Simulation summary

La2Ag4MgTl (space group P4/mmm) / PET-MAD-S 1.6 (machine-learned potential) / bulk modulus B<sub>0</sub> 57 GPa